monoclinic barium niobium sulfide (BaNbS4) (space group No. 15); r2SCAN+rVV10; Nb quadrupolar coupling constant C_Q (absolute value) 101 MHz; highest nuclear quadrupole resonance frequency of niobium 16.4 MHz